First-principles data

According to r²SCAN, monoclinic Sc3PdSn3 (#12) has an unscreened free-electron (Drude) plasma energy of 2.43 eV, a minimum unscreened plasma energy over polarizations of 2.15 eV, an energy of the lowest plasmon mode of 13.87 eV, a solar energy absorption of an opaque layer of 49 %, a luminous transmittance of a 10 nm thick film of 30 % and a spectral extent of optical hyperbolicity of 0.00 eV.

According to r²SCAN, monoclinic Zr3Cu4Al2 (#12) has an unscreened free-electron (Drude) plasma energy of 3.00 eV, a minimum unscreened plasma energy over polarizations of 2.45 eV, an energy of the lowest plasmon mode of 14.23 eV, a plasmonic figure of merit −ε′/ε″ at 633 nm of 0.17, a solar energy absorption of an opaque layer of 43 % and a luminous transmittance of a 10 nm thick film of 33 %.

According to r²SCAN, BaRh2Ga3 (Cmcm) has an unscreened free-electron (Drude) plasma energy of 3.34 eV, an energy of the lowest plasmon mode of 12.18 eV, a plasmonic figure of merit −ε′/ε″ at 633 nm of 0.37, a solar energy absorption of an opaque layer of 42 %, a luminous transmittance of a 10 nm thick film of 33 % and a spectral extent of optical hyperbolicity of 0.00 eV.

According to r²SCAN, orthorhombic Sc2GaTe (#63) has an unscreened free-electron (Drude) plasma energy of 2.59 eV, a minimum unscreened plasma energy over polarizations of 1.73 eV, an energy of the lowest plasmon mode of 15.65 eV, a solar energy absorption of an opaque layer of 56 %, a luminous transmittance of a 10 nm thick film of 42 % and a spectral extent of optical hyperbolicity of 0.00 eV.

At the r2SCAN+rVV10 level, TaSb (P4/nmm) shows an unscreened free-electron (Drude) plasma energy of 3.61 eV, a minimum unscreened plasma energy over polarizations of 3.05 eV, an energy of the lowest plasmon mode of 19.14 eV, a solar energy absorption of an opaque layer of 43 %, a luminous transmittance of a 10 nm thick film of 17 % and a spectral extent of optical hyperbolicity of 0.00 eV.

At the r²SCAN level, hexagonal Mg15Si (#187) shows an unscreened free-electron (Drude) plasma energy of 5.05 eV, an energy of the lowest plasmon mode of 11.65 eV, a plasmonic figure of merit −ε′/ε″ at 633 nm of 2.1, a solar energy absorption of an opaque layer of 13 %, a luminous transmittance of a 10 nm thick film of 20 % and a spectral extent of optical hyperbolicity of 0.00 eV.

At the r²SCAN level, tetragonal NbFe2Ir (#123) shows an unscreened free-electron (Drude) plasma energy of 5.40 eV, a minimum unscreened plasma energy over polarizations of 5.34 eV, an energy of the lowest plasmon mode of 14.85 eV, a solar energy absorption of an opaque layer of 37 %, a luminous transmittance of a 10 nm thick film of 14 % and a spectral extent of optical hyperbolicity of 0.00 eV.

At the r²SCAN level, NbRhIrIn (I-4m2) shows an unscreened free-electron (Drude) plasma energy of 2.73 eV, a minimum unscreened plasma energy over polarizations of 1.90 eV, an energy of the lowest plasmon mode of 13.40 eV, a solar energy absorption of an opaque layer of 45 %, a luminous transmittance of a 10 nm thick film of 15 % and a spectral extent of optical hyperbolicity of 0.00 eV.

According to r²SCAN, monoclinic Ag5Au7 (#12) has an unscreened free-electron (Drude) plasma energy of 7.38 eV, a minimum unscreened plasma energy over polarizations of 7.09 eV, a plasmonic figure of merit −ε′/ε″ at 633 nm of 6.4, a solar energy absorption of an opaque layer of 17 %, a luminous transmittance of a 10 nm thick film of 63 % and a spectral extent of optical hyperbolicity of 0.00 eV.

At the r²SCAN level, TiCu6Zn5 (Cmmm) shows an unscreened free-electron (Drude) plasma energy of 4.47 eV, a minimum unscreened plasma energy over polarizations of 3.46 eV, an energy of the lowest plasmon mode of 13.66 eV, a plasmonic figure of merit −ε′/ε″ at 633 nm of 0.27, a solar energy absorption of an opaque layer of 34 % and a luminous transmittance of a 10 nm thick film of 15 %.

According to r²SCAN, YHfPd4Al2 (P-6m2) has an unscreened free-electron (Drude) plasma energy of 4.70 eV, a minimum unscreened plasma energy over polarizations of 3.27 eV, an energy of the lowest plasmon mode of 13.53 eV, a plasmonic figure of merit −ε′/ε″ at 633 nm of 0.28, a solar energy absorption of an opaque layer of 41 % and a luminous transmittance of a 10 nm thick film of 48 %.

According to r²SCAN, hexagonal Hf4C2SbP (#187) has an unscreened free-electron (Drude) plasma energy of 3.48 eV, a minimum unscreened plasma energy over polarizations of 1.30 eV, an energy of the lowest plasmon mode of 19.84 eV, a plasmonic figure of merit −ε′/ε″ at 633 nm of 0.03, a solar energy absorption of an opaque layer of 44 % and a luminous transmittance of a 10 nm thick film of 31 %.

According to r²SCAN, orthorhombic YMg3Ga2 (#71) has an unscreened free-electron (Drude) plasma energy of 2.56 eV, a minimum unscreened plasma energy over polarizations of 2.49 eV, an energy of the lowest plasmon mode of 12.92 eV, a plasmonic figure of merit −ε′/ε″ at 633 nm of 0.04, a solar energy absorption of an opaque layer of 39 % and a luminous transmittance of a 10 nm thick film of 16 %.

At the r²SCAN level, orthorhombic Mg14ZrGa (#38) shows an unscreened free-electron (Drude) plasma energy of 4.02 eV, a minimum unscreened plasma energy over polarizations of 3.60 eV, an energy of the lowest plasmon mode of 11.70 eV, a plasmonic figure of merit −ε′/ε″ at 633 nm of 1.2, a solar energy absorption of an opaque layer of 21 % and a luminous transmittance of a 10 nm thick film of 19 %.

According to r²SCAN, tetragonal HfZrAgAu (#99) has an unscreened free-electron (Drude) plasma energy of 4.25 eV, a minimum unscreened plasma energy over polarizations of 3.87 eV, an energy of the lowest plasmon mode of 12.99 eV, a solar energy absorption of an opaque layer of 46 %, a luminous transmittance of a 10 nm thick film of 17 % and a spectral extent of optical hyperbolicity of 0.00 eV.

According to r²SCAN, Ba3ScZn4 (P4/mmm) has an unscreened free-electron (Drude) plasma energy of 3.87 eV, a minimum unscreened plasma energy over polarizations of 2.34 eV, an energy of the lowest plasmon mode of 9.64 eV, a plasmonic figure of merit −ε′/ε″ at 633 nm of 0.39, a solar energy absorption of an opaque layer of 38 % and a luminous transmittance of a 10 nm thick film of 36 %.

According to r²SCAN, orthorhombic BaMg5Pd2 (#71) has an unscreened free-electron (Drude) plasma energy of 4.84 eV, a minimum unscreened plasma energy over polarizations of 4.52 eV, an energy of the lowest plasmon mode of 8.57 eV, a plasmonic figure of merit −ε′/ε″ at 633 nm of 1.7, a solar energy absorption of an opaque layer of 23 % and a luminous transmittance of a 10 nm thick film of 43 %.

According to r²SCAN, Y2ScSe3 (Immm) has an unscreened free-electron (Drude) plasma energy of 5.70 eV, a minimum unscreened plasma energy over polarizations of 5.28 eV, an energy of the lowest plasmon mode of 2.69 eV, an optical transparency window width ΔE above the plasmon of 0.00 eV, a plasmonic figure of merit −ε′/ε″ at 633 nm of 1.5 and a solar energy absorption of an opaque layer of 34 %.

According to r²SCAN, monoclinic SmNi2B2 (#15) has an unscreened free-electron (Drude) plasma energy of 3.37 eV, a minimum unscreened plasma energy over polarizations of 2.70 eV, an energy of the lowest plasmon mode of 16.20 eV, a solar energy absorption of an opaque layer of 45 %, a luminous transmittance of a 10 nm thick film of 28 % and a spectral extent of optical hyperbolicity of 0.00 eV.

At the r²SCAN level, tetragonal SrGdFe4C4 (#123) shows an unscreened free-electron (Drude) plasma energy of 2.59 eV, a minimum unscreened plasma energy over polarizations of 1.79 eV, an energy of the lowest plasmon mode of 12.61 eV, a solar energy absorption of an opaque layer of 50 %, a luminous transmittance of a 10 nm thick film of 28 % and a spectral extent of optical hyperbolicity of 0.00 eV.

According to r²SCAN, monoclinic Sr2AuSn (#11) has an unscreened free-electron (Drude) plasma energy of 2.41 eV, a minimum unscreened plasma energy over polarizations of 1.30 eV, an energy of the lowest plasmon mode of 10.41 eV, a plasmonic figure of merit −ε′/ε″ at 633 nm of 0.24, a solar energy absorption of an opaque layer of 52 % and a luminous transmittance of a 10 nm thick film of 38 %.

According to r²SCAN, UCu4Au (F-43m) has an unscreened free-electron (Drude) plasma energy of 1.51 eV, an energy of the lowest plasmon mode of 11.74 eV, a solar energy absorption of an opaque layer of 46 %, a luminous transmittance of a 10 nm thick film of 20 % and a mean interband ε″ (800–2500 nm) of 37.

At the r²SCAN level, NbPtGa (P63/mmc) shows an unscreened free-electron (Drude) plasma energy of 5.40 eV, a minimum unscreened plasma energy over polarizations of 3.90 eV, an energy of the lowest plasmon mode of 17.87 eV, a plasmonic figure of merit −ε′/ε″ at 633 nm of 0.05, a solar energy absorption of an opaque layer of 39 % and a luminous transmittance of a 10 nm thick film of 23 %.

At the r²SCAN level, tetragonal Ca2AgAu4Zn3 (#115) shows an unscreened free-electron (Drude) plasma energy of 5.34 eV, a minimum unscreened plasma energy over polarizations of 4.79 eV, an energy of the lowest plasmon mode of 8.15 eV, a plasmonic figure of merit −ε′/ε″ at 633 nm of 1.8, a solar energy absorption of an opaque layer of 22 % and a luminous transmittance of a 10 nm thick film of 38 %.